DFT results

triclinic SiAsS (space group P-1, #2), nanosheet, layer count 1; HSE06+D3; ionisation energy 6.06 eV
(0 1 0) orthorhombic BaCu<sub>2</sub>HfSe<sub>4</sub> surface (space group I222, #23), 11.5 Å thick film; PBEsol; surface energy σ 0.16 J/m^2